Calculated properties

At the r2SCAN meta-GGA level, trigonal Ti2Ge2N5 [P-3m1, trigonal] shows a modulus of rigidity of 80 GPa and an elastic modulus (E) of 192 GPa.